DFT results

HSE06 hybrid DFT run on argutite (germanium(IV) oxide), Zn replacing Ge, charge -1, spin 1/2, about D2h symmetry, nucleus: Ge with 6 O at 1.87 to 1.91 Å, 5.74 Å from the atom with the most spin, mean of 2 alike finished: ⁷³Ge quadrupolar coupling constant = 18.3 MHz, η = 0.85, local spin population from Voronoi analysis = 0.000 electrons